(1 0 -2) monoclinic Al2GaZnSiN5 surface (P21, No. 4) | r²SCAN | E_vac − E_VBM 5.52 eV
(0 1 0) wurtz-stannite SnCdLi2S4 surface | r²SCAN | E_vac − E_VBM 6.34 eV
(1 1 2) orthorhombic CaNaSbO4 surface (Pnma, No. 62) | r²SCAN | E_vac − E_VBM 5.38 eV
(1 0 0) cubic Cu3Ge2Ta2O12 surface (Pn-3, No. 201) | r2SCAN+U | E_vac − E_VBM 6.38 eV
Ca9Bi2Te6 (P21/c), (10-1) surface | r2SCAN+rVV10 | E_vac − E_VBM 4.12 eV
CaCdBe(SO4)F4 (Pmma), (211) surface | r²SCAN | E_vac − E_VBM 7.65 eV
NdTaO4 (P21/c), (100) surface | r²SCAN (remark: 4f levels left out) | E_vac − E_VBM 5.93 eV
(1 1 1) triclinic Sc9Tl7O24 surface (P-1, No. 2) | r²SCAN | E_vac − E_VBM 6.32 eV
WO2 (Pbcn), (001) surface | r2SCAN+U | E_vac − E_VBM 5.30 eV
(1 0 1) t-sodium tetrathioantimonate surface | r²SCAN | E_vac − E_VBM 4.98 eV
CsScO2 (P63/mmc), (0001) surface | r²SCAN | E_vac − E_VBM 1.89 eV
(10-11) trigonal CaAs2O6 surface (P-31m, No. 162) | r2SCAN+rVV10 | E_vac − E_VBM 7.40 eV
(10-14) rhombohedral DyRbTe2 surface (R-3m, No. 166) | r²SCAN (remark: 4f levels left out) | E_vac − E_VBM 4.62 eV
Cs2SiP2 (Ibam), (010) surface | r2SCAN+rVV10 | E_vac − E_VBM 1.98 eV
(1 2 0) orthorhombic PtMg6O8 surface (Cmcm, No. 63) | r²SCAN | E_vac − E_VBM 5.00 eV
(0 1 0) orthorhombic rubidium hydroxide surface (Cmc21, No. 36) | r²SCAN | E_vac − E_VBM 3.90 eV